crystal  symmetry  case  theory  calculated band gap [eV]
bismuth indium telluride (Bi3InTe6)  Cmc21  (010) surface, 7.6 Å film  DFT-HSE06  1.36
titanium chromium aluminum carbide (TiCrAlC)  P-6m2  (11-20) surface, 5.8 Å film  DFT (LDA)  0.00